Simulation summary

Q: What does r²SCAN give for the fcc Cu(111) / ~10 Å melt-quenched TiN / fcc Cu(111) junction (lowest-energy of 3 small samples, listed bottom to top, close-packed rows parallel, both leads aligned) (remark: a learned potential made the glass)?
A: The mean Bader charge of the interlayer's Ti atoms is 1.73 e and the mean Bader charge of the interlayer's N atoms is -1.67 e.